Simulation summary

NiGaS2BrCl, sheet
functional: PET-OMat-S (machine-learned potential)
E$_{mix}$ (reference: NiGaS$_{2}$Br$_{2}$ and NiGaS$_{2}$Cl$_{2}$ sheets of the same type): -1.627 meV atom⁻¹